DFT results

## Tutton salt Tl₂Mg(SO₄)₂·6H₂O
r2SCAN meta-GGA results
first-neighbor distance r(H–O): 0.98 Å
first-neighbor distance r(S–O): 1.48 Å
first-neighbor distance r(Mg–O): 2.04 Å
first-neighbor distance r(Tl–O): 2.77 Å

## La₃Pt₂Ga₉ in Immm, #71
r2SCAN meta-GGA results
plasma frequency: 3.45 eV
rms electron group velocity at EF: 5.26 ×10⁵ m/s
interconnect figure of merit ρλ: 23.0 ×10⁻¹⁶ Ω m²
ωp,min: 2.55 eV
largest principal plasma frequency: 3.94 eV
resistivity–mean free path product along the best axis: 18.1 ×10⁻¹⁶ Ω m²